DFT results

Q: What does r2SCAN give for Fe5Al4 (I4/mmm)?
A: The ε″ (interband, 0.5 eV) is 68, the ε″ (interband, 0.75 eV) is 61, the ε″ (interband, 1 eV) is 31, the ε″ (interband, 1.25 eV) is 28, the ε″ (interband, 1.5 eV) is 19 and the ε″ (interband, 2 eV) is 15.

Q: What does r2SCAN give for AuSb2As (R-3m)?
A: The ε″ (interband, 0.5 eV) is 98, the ε″ (interband, 0.75 eV) is 85, the ε″ (interband, 1 eV) is 84, the ε″ (interband, 1.25 eV) is 64, the ε″ (interband, 1.5 eV) is 31 and the ε″ (interband, 2 eV) is 16.

Task: estimate the r2SCAN result for MoCr4Ga (F-43m).
Answer: ε″ (interband, 0.5 eV) 36, ε″ (interband, 0.75 eV) 18, ε″ (interband, 1 eV) 30, ε″ (interband, 1.25 eV) 51, ε″ (interband, 1.5 eV) 62 and ε″ (interband, 2 eV) 31

Q: What does r2SCAN give for Ti2PdN (P6_3/mmc)?
A: The ε″ (interband, 0.5 eV) is 82, the ε″ (interband, 0.75 eV) is 49, the ε″ (interband, 1 eV) is 32, the ε″ (interband, 1.25 eV) is 27, the ε″ (interband, 1.5 eV) is 27 and the ε″ (interband, 2 eV) is 17.

Task: estimate the r2SCAN result for YbZrAs2 (R-3m).
Answer: ε″ (interband, 0.5 eV) 37, ε″ (interband, 0.75 eV) 35, ε″ (interband, 1 eV) 20, ε″ (interband, 1.25 eV) 11, ε″ (interband, 1.5 eV) 12 and ε″ (interband, 2 eV) 13

Task: estimate the r2SCAN result for ZrMo4 (I4/m).
Answer: ε″ (interband, 3 eV) 24 and ε″ (interband, 5 eV) 16

Task: estimate the r2SCAN result for Mg2RhZn (Pm).
Answer: ε″ (interband, 3 eV) 14 and ε″ (interband, 5 eV) 5.3

Task: estimate the r2SCAN result for NbNi4Ge2 (P4_2/mnm).
Answer: ε″ (interband, 0.5 eV) 92, ε″ (interband, 0.75 eV) 55, ε″ (interband, 1 eV) 54, ε″ (interband, 1.25 eV) 34, ε″ (interband, 1.5 eV) 23 and ε″ (interband, 2 eV) 18

Q: What does r2SCAN give for SrPt2GaSi (P4/nmm)?
A: The ε″ (interband, 0.5 eV) is 81, the ε″ (interband, 0.75 eV) is 59, the ε″ (interband, 1 eV) is 38, the ε″ (interband, 1.25 eV) is 22, the ε″ (interband, 1.5 eV) is 16 and the ε″ (interband, 2 eV) is 11.

Q: What does r2SCAN give for Sc4RuAl3 (P4/mmm)?
A: The ε″ (interband, 0.5 eV) is 18, the ε″ (interband, 0.75 eV) is 13, the ε″ (interband, 1 eV) is 19, the ε″ (interband, 1.25 eV) is 24, the ε″ (interband, 1.5 eV) is 32 and the ε″ (interband, 2 eV) is 27.

Task: estimate the r2SCAN+rVV10 result for Ba2Rh2Sb (C2/c).
Answer: ε″ (interband, 0.5 eV) 42, ε″ (interband, 0.75 eV) 31, ε″ (interband, 1 eV) 25, ε″ (interband, 1.25 eV) 23, ε″ (interband, 1.5 eV) 19 and ε″ (interband, 2 eV) 17

Q: What does r2SCAN give for cubic perovskite monostrontium ruthenate?
A: The ε″ (interband, 3 eV) is 5.3 and the ε″ (interband, 5 eV) is 2.9.